- monticellite (calcium magnesium orthosilicate): HSE06 total magnetic moment per atom 0.00 μB/atom
- Pt2Ge3 [No. 116]: r²SCAN total magnetic moment per atom 0.00 μB/atom
- Hf2NbAl [No. 63]: r²SCAN total magnetic moment per atom 0.00 μB/atom
- BiV5O10 [No. 1]: r2SCAN+U total magnetic moment per atom 0.44 μB/atom